Computed values

Ni2AuAgSb4 (space group P2/m) was studied in BEEF-vdW, where its near-Fermi-level density of states (DOS, window half-width ≈ 0.2 eV) equals 0.387 states/eV per atom.
ZrCoGe2 (space group P4/nmm, #129) was studied in MACE-MPA-0 (machine-learned potential), where its lowest ω_opt(Γ) (< 0 if imaginary) equals 85.78 cm⁻¹.
PbGe3Si14C2 (space group Pm, #6) (+1% biaxial strain in the (100) plane) was studied in DFT (r2SCAN), where its unit cell dimension a equals 6.534 angstrom, its lattice parameter b equals 3.834 angstrom, its c lattice constant equals 15.87 angstrom, its density equals 3.552 g/cm3, its mean distance to the closest neighbouring atom equals 2.251 angstrom and its min. Ge–1NN distance equals 2.261 angstrom.
NbGe2 (space group Pnma) was studied in DFT (PBEsol), where its Debye temperature from elastic constants equals 436.1 K.
Within hybrid DFT (HSE06), Cu2CdGeS2Se2 (space group C2, #5) is found to have a unit cell dimension a of 12.18 angstrom, a lattice parameter b of 5.650 angstrom, a c lattice constant of 5.664 angstrom, a density of 5.105 g/cm3, a mean distance to the closest neighbouring atom of 2.336 angstrom and a cell angle beta (conventional cell) of 117.0 deg.
Ti8AgPdZn2 (space group I4/mmm, #139) (+1% uniaxial strain along [001]) was studied in hybrid DFT (HSE06), where its near-Fermi-level density of states (DOS, window half-width ≈ 0.4 eV) equals 0.435 states/eV per atom.
Within MACE-MPA-0 (machine-learned potential), BaLaZnNbO6 (space group P1, #1) is found to have a volume of 13.8 Å^3/atom.
Within DFT (PBEsol), Pt2NiCu9 (space group Cmmm, #65) (+4.5% biaxial strain in the (001) plane) is found to have a volume of 12.1 Å^3/atom.